First-principles data

Calculations on a neutral Ta-on-Ni antisite in TaNiGe [P-62m] (27-atom cell, from the pure elements) with r2SCAN yield a ΔEf of 0.35 eV.

With HSE06, we obtain for CaAu2SiSe4 [I222] a calculated band-gap energy of 1.59 eV.

Calculations on Pt5Al [P-62m] with WC (remark: doubtful: it includes the strain energy of another functional's geometry) yield a formation energy of -0.39 eV atom⁻¹.

Calculations on Si substituting for P in BaScP2O8 [P-3m1] (1 in 6) with r2SCAN yield a ΔE_sub of 1.99 eV.

Calculations on Cd2Zn2Hg2S3Se3 [#8] with HSE06 yield an energy at which optical absorption first reaches 10 per micrometre of 2.843 eV, a real part of the complex refractive index at 193 nm of 2.853 and an optical extinction coefficient at a wavelength of 193 nm of 1.618.

Calculations on Y3AuZn2 [#123] with r2SCAN yield a R(589 nm) of 53.28 %, a real part of the complex refractive index at 589 nm of 2.829, an optical extinction coefficient at a wavelength of 589 nm of 3.092, a real part of the complex refractive index at 193 nm of 1.617 and an optical extinction coefficient at a wavelength of 193 nm of 1.804.

Calculations on hafnium-site niobium (Nb_Hf) in Hf2Ni2AlSb [#43] (1-in-8 replacement) with LDA (remark: doubtful: it includes the strain energy of another functional's geometry) yield a ΔE_sub of 1.21 eV.

With r²SCAN+rVV10+SOC, we obtain for an YScTe3(010) slab [#11] (4.2 Å slab) (remark: doubtful: it includes the strain energy of another functional's geometry) a surface energy σ of 0.52 J/m2.

With HSE06, we obtain for a Ba3ZnN2O(110) slab [#123] (14.4 Å slab) an ionization energy of 2.81 eV.

With r2SCAN, we obtain for an AuInSn(110) slab [#216] (11.7 Å slab) a surface energy σ of 0.56 J/m2.

Calculations on neutral antimony on the gallium site (Sb_Ga) (site 2 of 3) in Ga5Al2Sb7 [#1] (28-atom supercell) with LDA yield a calculated energy gap between occupied and unoccupied states of 0.000 eV.

With PBEsol, we obtain for Hg2Zn6SeS7 [#6] (distant dopant pair) a pair interaction energy E_int (negative values indicate attraction) of -0.013 eV.

Calculations on a CeCoGe3(100) slab [#107] (8.5 Å slab) with PBEsol yield a ⟨dNN⟩ of 2.431 Å, a slab thickness between the outermost nuclei of 6.678 Å and a shortest interatomic contact of 2.226 Å.

With HSE06, we obtain for La2TiN2TeS [I4mm] a calculated band-gap energy of 1.04 eV.

With r2SCAN, we obtain for a neutral missing zinc atom (v_Zn) in SrZnC2N4 [#11] (32-atom supercell) a mean outward relaxation of the nearest neighbours around the defect of 0.203 Å and a maximum host-atom displacement of 0.245 Å.

Calculations on RhPtAl2 [#123] with PBEsol yield a bulk modulus of 210 GPa.